| Compound | Space group | System | Functional | Remark | Result |
|---|---|---|---|---|---|
| hexagonal NiSe (10$\bar{1}$0) surface | P6$_{3}$/mmc, no. 194 | t$_{film}$ = 9.5 Å | BLYP | - | N(E) within ~0.2 eV of E$_{F}$ 0.857 states/eV per atom |
| cubic LiRuGa$_{2}$ (110) surface | Fm$\bar{3}$m, no. 225 | t$_{film}$ = 8.6 Å | DFT-PBE | - | N(E) within ~0.2 eV of E$_{F}$ 0.389 states/eV per atom |
| TaW | Cmmm | (010) surface, 11.6 Å film | DFT-PBE | - | N(E) within ~0.2 eV of E$_{F}$ 0.813 states/eV per atom |
| orthorhombic PdNiSi$_{2}$ (010) surface | Pmn2$_{1}$, no. 31 | t$_{film}$ = 16.1 Å | DFT (LDA) | - | N(E) within ~0.2 eV of E$_{F}$ 0.394 states/eV per atom |
| trigonal VSe$_{2}$ | P$\bar{3}$m1, no. 164 | - | rev-vdW-DF2 | - | N(E) within ~0.2 eV of E$_{F}$ 0.800 states/eV per atom; average Fermi velocity 2.977 10⁵ m/s |
| W | - | (001)-oriented slab, ~14 Å thick, outermost W replaced by Ti | DFT-PBEsol | - | N(E) within ~0.2 eV of E$_{F}$ 0.817 states/eV per atom |
| rutile VO2 | P42/mnm | (100) surface, 6.8 Å film | DFT-PBE | - | N(E) within ~0.2 eV of E$_{F}$ 0.847 states/eV per atom |
| orthorhombic PtNiSi$_{2}$ (010) surface | Pmn2$_{1}$, no. 31 | t$_{film}$ = 10.8 Å | WC | - | N(E) within ~0.2 eV of E$_{F}$ 0.328 states/eV per atom |
| ZrPtGe2 | Pmn21 | (100) surface, 6.1 Å film | DFT-PBEsol | - | N(E) within ~0.2 eV of E$_{F}$ 0.496 states/eV per atom |
| MoSi2-type Zr2Pd | I4/mmm | (100) surface, 5.0 Å film | DFT-r2SCAN | doubtful: the cell's symmetry or starting geometry may have kept it from a lower structure | N(E) within ~0.2 eV of E$_{F}$ 1.168 states/eV per atom |
| orthorhombic CoPtAuCu (110) surface | Pmm2, no. 25 | t$_{film}$ = 6.7 Å | DFT-PBE | doubtful | N(E) within ~0.2 eV of E$_{F}$ 0.998 states/eV per atom; spin polarization P close to the Fermi level -56.28 % |
| tetragonal LaCu$_{2}$Si$_{2}$ (100) surface | I4/mmm, no. 139 | t$_{film}$ = 4.1 Å | r2SCAN+rVV10 | - | N(E) within ~0.2 eV of E$_{F}$ 0.359 states/eV per atom |
| ordered Mg$_{0.75}$Cd$_{0.25}$ | - | (10$\bar{1}$1)-oriented slab, ~7 Å thick, outermost Cd replaced by Hg | DFT-PBEsol | doubtful: the k-mesh, or the interpolation on it, may be too coarse | N(E) within ~0.2 eV of E$_{F}$ 0.409 states/eV per atom |
| Cu2Sb-type MnAlGe (100) surface | P4/nmm, no. 129 | t$_{film}$ = 3.8 Å | DFT-PBEsol | - | N(E) within ~0.2 eV of E$_{F}$ 0.855 states/eV per atom; spin polarization P close to the Fermi level -34.62 %; highest spin moment of any atom 2.850 μ_B |
| hexagonal close-packed Ru (0001) surface | - | t$_{film}$ = 8.6 Å | DFT-r2SCAN | - | N(E) within ~0.2 eV of E$_{F}$ 1.174 states/eV per atom |
| Au2InGa2 | P63/mmc | - | DFT-PBEsol | - | N(E) within ~0.2 eV of E$_{F}$ 0.366 states/eV per atom |
| L12 HfAl$_{3}$ (111) surface | Pm$\bar{3}$m, no. 221 | t$_{film}$ = 21.1 Å | DFT-r2SCAN | - | N(E) within ~0.2 eV of E$_{F}$ 0.373 states/eV per atom |
| Nb2AsP | Imm2 | - | DFT-PBE | doubtful | N(E) within ~0.2 eV of E$_{F}$ 0.195 states/eV per atom |
| tetragonal Ti$_{3}$Nb (100) surface | I4/mmm, no. 139 | t$_{film}$ = 4.0 Å | DFT-PBE | - | N(E) within ~0.2 eV of E$_{F}$ 1.459 states/eV per atom |
| Mg | - | (10$\bar{1}$1)-oriented slab, ~11 Å thick, outermost Mg replaced by Li | PBE+D3(BJ) | - | N(E) within ~0.2 eV of E$_{F}$ 0.455 states/eV per atom |
| ZrGeSi | Fdd2 | (010) surface, 9.1 Å film | optB88-vdW | - | N(E) within ~0.2 eV of E$_{F}$ 0.585 states/eV per atom |
| L11 CoPt | R-3m | (11-20) surface, 4.1 Å film | DFT-PBE | - | N(E) within ~0.2 eV of E$_{F}$ 1.517 states/eV per atom; spin polarization P close to the Fermi level -76.22 %; highest spin moment of any atom 2.075 μ_B |
| rhombohedral RuNiSi$_{4}$ | R$\bar{3}$m, no. 166 | - | DFT-PBEsol | - | N(E) within ~0.2 eV of E$_{F}$ 0.348 states/eV per atom |
| orthorhombic OsB2 | Pmmn | (100) surface, 7.2 Å film | DFT-PBE | - | N(E) within ~0.2 eV of E$_{F}$ 0.293 states/eV per atom |
| Zn3SiSe | P3m1 | sheet, 2 layers | r2SCAN+rVV10 | - | N(E) within ~0.2 eV of E$_{F}$ 0.184 states/eV per atom |
| monoclinic CoNiSi$_{4}$ (100) surface | C2/m, no. 12 | t$_{film}$ = 18.5 Å | DFT-PBE | - | N(E) within ~0.2 eV of E$_{F}$ 0.198 states/eV per atom |
| RhCoAl2 | P4/mmm | - | DFT-PBE | - | N(E) within ~0.2 eV of E$_{F}$ 0.336 states/eV per atom; average Fermi velocity 3.739 10⁵ m/s; spin polarization P close to the Fermi level 29.65 %; G$_{Hill}$ 107.5 GPa; Young's modulus (Voigt–Reuss–Hill average) 270.2 GPa; single-crystal elastic constant C11 297.2 GPa |
| TiSi | - | (001) film, about 10 Å thick, with V for the outermost Si | DFT (LDA) | - | N(E) within ~0.2 eV of E$_{F}$ 1.003 states/eV per atom; spin polarization P close to the Fermi level -2.16 %; highest spin moment of any atom 0.278 μ_B |
| cubic Li$_{2}$AuGa (110) surface | F$\bar{4}$3m, no. 216 | t$_{film}$ = 6.5 Å | DFT (LDA) | - | N(E) within ~0.2 eV of E$_{F}$ 0.383 states/eV per atom |
| trigonal V$_{2}$C (10$\bar{1}$0) surface | P$\bar{3}$m1, no. 164 | t$_{film}$ = 12.4 Å | DFT (LDA) | - | N(E) within ~0.2 eV of E$_{F}$ 0.805 states/eV per atom |
| δ′-Ti2N | I41/amd | (100) surface, 4.1 Å film | DFT-r2SCAN | - | N(E) within ~0.2 eV of E$_{F}$ 0.492 states/eV per atom |
| monoclinic AgCuAl$_{2}$ (010) surface | Cm, no. 8 | t$_{film}$ = 5.9 Å | PBE+D3(BJ) | doubtful | N(E) within ~0.2 eV of E$_{F}$ 0.377 states/eV per atom |